Simulation summary

monoclinic CoPdNi (space group No. 12) by PBEsol -> longitudinal speed of sound in a polycrystal 5.750 km/s, transverse speed of sound in a polycrystal 3.017 km/s, elastic Debye temperature 439.3 K
UPb2TeO8 (space group P21/c), neutral Te-on-Pb antisite, 24-atom cell by PBEsol -> calculated widest gap near the Fermi level 1.265 eV, calculated gap between filled and empty levels 0.523 eV
orthorhombic HfMoN$_2$ (space group No. 62), (100)-oriented surface, 8.1 Å slab by HSE06 -> calculated band gap 0.00 eV
triclinic InGa$_2$BNP$_3$ (space group No. 1) by PBEsol -> longitudinal speed of sound in a polycrystal 6.330 km/s, transverse speed of sound in a polycrystal 3.587 km/s, elastic Debye temperature 467.8 K
Pd2B (space group Pnnm), (110) surface, 13.8 Å film by vdW-DF -> work function 4.24 eV
BeHgZn3Te5 (space group Imm2, orthorhombic) by PBEsol -> lowest optical phonon at the zone centre (negative if imaginary) 24.86 cm⁻¹
trigonal Cu$_3$Al$_2$GaTe$_6$ (space group No. 157) by PET-OMat-S (machine-learned potential) -> formation energy -0.26 eV/atom
orthorhombic BaPtZn$_3$ (space group No. 36) by N12 (remark: doubtful: it includes the strain energy of another functional's geometry) -> formation energy -0.29 eV/atom